Within r2SCAN, VSc2N3 in #139 is found to have a formation energy from the elements of -1.82 eV/atom.
GaCuRbSb2O8 in #6 was studied in r2SCAN, where its formation energy from the elements equals -1.58 eV/atom.
SmCoO3 in R-3c (no spin) was studied in r2SCAN+U, where its formation energy from the elements equals -2.53 eV/atom.
AuAg32Li7F40 in #1 was studied in r2SCAN, where its formation energy from the elements equals -1.48 eV/atom.